{"formula": "hydroxylated monoclinic ZrO2(-111), with 4.5 bridging OH per nm²", "case": "surface O atom (bonded to Zr, and to Zr of the adsorbate; accepting an H bond from O; 0.4 Å above the adsorbate-free surface's top heavy atom) beside the adsorbed product of the step O-Zr(NEtMe)3* + H2O → O-Zr(NEtMe)2(OH)* + HNEtMe (earlier: Zr(NEtMe)4 binds at O-H and loses NEtMe as HNEtMe), coverage 0.75 per nm²", "xc": "r2SCAN+rVV10", "remark": "the product may have lower forms", "O-Zr bond distance [Å]": 2.09, "interatomic distance of the O-Zr bond (substrate to adsorbate) [Å]": 1.91, "d(H···A) of the H-bond accepted from O [Å]": 2.12}